First-principles data

Within DD-PBE0 on HSE06 geometries, Ga on Zr's site next to Nb on Zr's site in monoclinic ZrO2 in P21/c (charge +1, spin 1/2, about C1 symmetry, nucleus: O with 3 Zr at 2.04 to 2.20 Å, 2.73 Å from the atom with the most spin) (remark: a lower, rearranged state exists) is found to have a ¹⁷O A_iso of -9.71 MHz, a ¹⁷O anisotropic hfi parameter (A∥ − a)/2 of -9.32 MHz and a N↑ − N↓ in the atom's Voronoi cell of 0.053 electrons.

Within r2SCAN on HSE06 geometries, a Ge–Mg defect pair (GeAl–MgAl) in α-Al₂O₃ in R3̄c, #167 (charge +1, spin 1/2, about C1 symmetry, nucleus: O with 4 Al at 1.87 to 2.03 Å, 2.56 Å from the atom with the most spin) (remark: HSE06, which gave the structure, may spread the hole too far; in a test radical the isotropic part was over 25% off the all-electron value) is found to have a ¹⁷O A_iso of -18.0 MHz and a ¹⁷O anisotropic hfi parameter (A∥ − a)/2 of -22.2 MHz.

A Hf–S defect pair (HfSi–SO) in α-quartz SiO₂ (charge +3, spin 1/2, about C1 symmetry, nucleus: O with 2 Si at 1.59 to 1.64 Å, 3.89 Å from the atom with the most spin) was studied in DD-PBE0 on HSE06 geometries, where its ¹⁷O A_iso equals -2.67 MHz, its ¹⁷O anisotropic hfi parameter (A∥ − a)/2 equals -0.59 MHz, its ¹⁷O quadrupolar coupling constant CQ equals -5.79 MHz and its N↑ − N↓ in the atom's Voronoi cell equals 0.003 electrons.

A Ti–vacancy defect pair (TiHf–VO) in o-HfO₂ in Pca2₁, #29 (charge +1, spin 1/2, on the O site with 4 Hf at a mean 2.18 Å, about C1 symmetry, nucleus: O with 1 Ti at 1.91 Å and 2 Hf at 2.12 to 2.13 Å, 1.91 Å from the atom with the most spin) was studied in HSE06 (remark: the electron may be partly the host's own), where its ¹⁷O A_iso equals 4.53 MHz, its ¹⁷O anisotropic hfi parameter (A∥ − a)/2 equals -0.82 MHz, its ¹⁷O quadrupolar coupling constant CQ equals 1.63 MHz, its asymmetry parameter of the electric-field-gradient (EFG) tensor equals 0.56, its N↑ − N↓ in the atom's Voronoi cell equals -0.002 electrons and its site-projected net spin of s character (PAW sphere) equals -0.001 electrons.

Within DD-PBE0 on HSE06 geometries, a W–vacancy defect pair (WHf–VHf) in HfZrO₄ in Pc, #7 (polar orthorhombic phase, Hf and Zr in alternate (001) planes, charge -3, spin 1/2, about C1 symmetry, nucleus: O with 1 W at 2.02 Å, 2 Zr at 2.15 to 2.26 Å and 1 Hf at 2.37 Å, 2.02 Å from the atom with the most spin) is found to have a ¹⁷O A_iso of 1.55 MHz, a ¹⁷O anisotropic hfi parameter (A∥ − a)/2 of -4.06 MHz, a ¹⁷O quadrupolar coupling constant CQ of -2.73 MHz and a N↑ − N↓ in the atom's Voronoi cell of 0.030 electrons.

Within HSE06, a Fe atom occupying a Ge lattice site (FeGe) in tetragonal GeO₂ (charge +1, spin 3/2, about D2h symmetry, nucleus: O with 1 Fe at 1.88 Å and 2 Ge at 1.91 Å, 1.88 Å from the atom with the most spin, mean of 2 alike) is found to have a ¹⁷O A_iso of -3.84 MHz, a ¹⁷O anisotropic hfi parameter (A∥ − a)/2 of 4.49 MHz, a ¹⁷O quadrupolar coupling constant CQ of 8.75 MHz, an asymmetry parameter of the electric-field-gradient (EFG) tensor of 0.60, a N↑ − N↓ in the atom's Voronoi cell of -0.017 electrons and a site-projected net spin of s character (PAW sphere) of 0.001 electrons.

A Re atom occupying a Ti lattice site (ReTi) in tetragonal SrTiO₃ in I4/mcm, #140 (charge 0, spin 3/2, about C4h symmetry, nucleus: O with 2 Ti at 1.93 to 1.98 Å and 3 Sr at 2.75 to 2.76 Å, 4.38 Å from the atom with the most spin, mean of 24 alike) was studied in HSE06 (remark: some of the distortion may be the host's own), where its ¹⁷O A_iso equals -0.10 MHz, its ¹⁷O anisotropic hfi parameter (A∥ − a)/2 equals -0.20 MHz, its ¹⁷O quadrupolar coupling constant CQ equals -1.15 MHz, its asymmetry parameter of the electric-field-gradient (EFG) tensor equals 0.04 and its N↑ − N↓ in the atom's Voronoi cell equals 0.003 electrons.

A Ti–vacancy defect pair (TiHf–VSi) in hafnon (HfSiO₄) (charge -1, spin 1/2, about C2v symmetry, nucleus: O with 1 O at 1.31 Å and 2 Hf at 2.14 to 2.81 Å, with the most spin, mean of 2 alike) was studied in DD-PBE0 on HSE06 geometries, where its ¹⁷O A_iso equals -45.1 MHz, its ¹⁷O anisotropic hfi parameter (A∥ − a)/2 equals -87.1 MHz and its N↑ − N↓ in the atom's Voronoi cell equals 0.497 electrons.

An Al atom occupying an Y lattice site (AlY) in bixbyite Y₂O₃ (charge -1, spin 1/2, on the Y site with 6 O at a mean 2.28 Å, about C1 symmetry, nucleus: O with 4 Y at 2.21 to 2.37 Å, 2.37 Å from the atom with the most spin) was studied in r2SCAN on HSE06 geometries (remark: in a test radical the isotropic part was over 25% off the all-electron value), where its ¹⁷O A_iso equals -17.6 MHz and its ¹⁷O anisotropic hfi parameter (A∥ − a)/2 equals -3.09 MHz.

An Ag–vacancy defect pair (AgZn–VO) in ZnO (charge +2, spin 1/2, about Cs symmetry, nucleus: O with 3 Zn at 1.98 to 2.01 Å and 1 Ag at 2.13 Å, 2.13 Å from the atom with the most spin) was studied in r2SCAN on HSE06 geometries (remark: in a test radical the isotropic part was over 25% off the all-electron value), where its ¹⁷O A_iso equals -62.1 MHz and its ¹⁷O anisotropic hfi parameter (A∥ − a)/2 equals -37.6 MHz.

A Fe–Ge defect pair (FeGa–GeGa) in beta-Ga₂O₃ in C2/m, #12 (charge 0, spin 2, on the Ga site with 4 O at a mean 1.84 Å and the Ga site with 6 O at a mean 2.00 Å, about C1 symmetry, nucleus: O with 3 Ga at 1.85 to 2.06 Å and 1 Fe at 2.09 Å, 2.09 Å from the atom with the most spin, mean of 2 alike) was studied in PBEsol on HSE06 geometries, where its ¹⁷O A_iso equals -9.27 MHz, its ¹⁷O anisotropic hfi parameter (A∥ − a)/2 equals -2.25 MHz and its N↑ − N↓ in the atom's Voronoi cell equals 0.060 electrons.

Within r2SCAN on HSE06 geometries, an Al–Zn defect pair (AlSn–ZnSn) in rutile SnO₂ in P4₂/mnm, #136 (charge -2, spin 1/2, about Cs symmetry, nucleus: O with 1 Al at 1.96 Å and 2 Sn at 2.05 to 2.06 Å, 2.69 Å from the atom with the most spin, mean of 2 alike) (remark: in a test radical the isotropic part was over 25% off the all-electron value) is found to have a ¹⁷O A_iso of -5.11 MHz and a ¹⁷O anisotropic hfi parameter (A∥ − a)/2 of -6.17 MHz.

Within DD-PBE0 on HSE06 geometries, Hg on Mg's site in MgO in Fm-3m (charge +1, spin 1/2, about D4h symmetry, nucleus: O with 5 Mg at 2.09 to 2.17 Å and 1 Hg at 2.17 Å, 2.17 Å from the atom with the most spin, mean of 4 alike) is found to have a ¹⁷O A_iso of -41.3 MHz, a ¹⁷O anisotropic hfi parameter (A∥ − a)/2 of -32.7 MHz, a ¹⁷O quadrupolar coupling constant CQ of -5.98 MHz and a N↑ − N↓ in the atom's Voronoi cell of 0.189 electrons.

N on O's site next to W on In's site in InGaZnO4 in P2/m (Ga and Zn ordered in rows, charge +1, spin 1/2, on the In site with 6 O at a mean 2.19 Å and the O site with 1 Ga and 3 In at a mean 2.15 Å, about Cs symmetry, nucleus: O with 1 W at 2.02 Å, 1 Zn at 2.04 Å and 2 In at 2.22 to 2.23 Å, 2.02 Å from the atom with the most spin, mean of 2 alike) was studied in PBEsol on HSE06 geometries (remark: sensitive to the k-mesh), where its ¹⁷O A_iso equals -11.9 MHz, its ¹⁷O anisotropic hfi parameter (A∥ − a)/2 equals -3.18 MHz and its N↑ − N↓ in the atom's Voronoi cell equals 0.037 electrons.

Within r2SCAN on HSE06 geometries, Si on La's site next to a vacancy of La in hexagonal La2O3 in P-3m1 (charge -1, spin 1/2, about C1 symmetry, nucleus: O with 1 O at 2.40 Å and 4 La at 2.48 to 3.04 Å, with the most spin) (remark: this charge is never the stable one; in a test radical the isotropic part was over 25% off the all-electron value) is found to have a ¹⁷O A_iso of -82.2 MHz and a ¹⁷O anisotropic hfi parameter (A∥ − a)/2 of -105 MHz.

Within r2SCAN on HSE06 geometries, a Ga–vacancy defect pair (GaTi–VO) in rutile (TiO₂) (charge +2, spin 1/2, about C1 symmetry, nucleus: O with 3 Ti at 1.90 to 2.01 Å, 2.77 Å from the atom with the most spin, mean of 2 alike) (remark: in a test radical the isotropic part was over 25% off the all-electron value) is found to have a ¹⁷O A_iso of -6.50 MHz and a ¹⁷O anisotropic hfi parameter (A∥ − a)/2 of -4.98 MHz.

Within DD-PBE0 on HSE06 geometries, a F–vacancy defect pair (FO–VO) in zircon-type ZrSiO₄ (charge 0, spin 1/2, about Cs symmetry, nucleus: O with 1 Si at 1.63 Å and 2 Zr at 2.14 to 2.26 Å, 3.05 Å from the atom with the most spin, mean of 2 alike) (remark: this charge is never the stable one) is found to have a ¹⁷O A_iso of -23.8 MHz, a ¹⁷O anisotropic hfi parameter (A∥ − a)/2 of -5.39 MHz and a N↑ − N↓ in the atom's Voronoi cell of 0.049 electrons.